r2SCAN meta-GGA predicts that ZrPt6Cu5 (Cmmm) has a mean ε2 over 800–2500 nm (interband only, no Drude term) of 40.

r2SCAN meta-GGA gives intermetallic Y3Cu2Ga7 (R-3m) a mean ε2 over 800–2500 nm (interband only, no Drude term) of 28.

r2SCAN meta-GGA gives LiNi2P2 (I4/mmm) a mean ε2 over 800–2500 nm (interband only, no Drude term) of 26.

r2SCAN meta-GGA predicts that Zr6CuO (P-1) has a mean ε2 over 800–2500 nm (interband only, no Drude term) of 39.

r²SCAN+rVV10 gives Hf2Sb3Te (Cm) a mean ε2 over 800–2500 nm (interband only, no Drude term) of 19.

r2SCAN meta-GGA predicts that intermetallic TiNbRhIr (I-4m2) has a mean ε2 over 800–2500 nm (interband only, no Drude term) of 27.

r2SCAN meta-GGA predicts that intermetallic V3Fe2 (P4/mmm) has a mean ε2 over 800–2500 nm (interband only, no Drude term) of 43.

r2SCAN meta-GGA predicts that intermetallic Ti3Ga4 (I4/mmm) has a mean ε2 over 800–2500 nm (interband only, no Drude term) of 25.

r2SCAN meta-GGA gives intermetallic BaAu4Bi (F-43m) a mean ε2 over 800–2500 nm (interband only, no Drude term) of 26.

r2SCAN meta-GGA gives intermetallic YZn3Ga2 (C2/m) a mean ε2 over 800–2500 nm (interband only, no Drude term) of 37.

r2SCAN meta-GGA gives La2NiGe (Pnma) a mean ε2 over 800–2500 nm (interband only, no Drude term) of 31.

r2SCAN meta-GGA gives intermetallic Pd4AuIn (C2/m) a mean ε2 over 800–2500 nm (interband only, no Drude term) of 25.

r2SCAN meta-GGA predicts that intermetallic Nb4GaAl (P4/mcc) has a mean ε2 over 800–2500 nm (interband only, no Drude term) of 39.

r2SCAN meta-GGA gives ZrTa6C3S6 (C2/m) a mean ε2 over 800–2500 nm (interband only, no Drude term) of 29.

r2SCAN meta-GGA predicts that scandium titanium zinc oxide (Sc2TiZnO) (P4/mmm) has a mean ε2 over 800–2500 nm (interband only, no Drude term) of 25.

r2SCAN meta-GGA gives titanium niobium carbide (TiNbC) (P3m1) a mean ε2 over 800–2500 nm (interband only, no Drude term) of 32.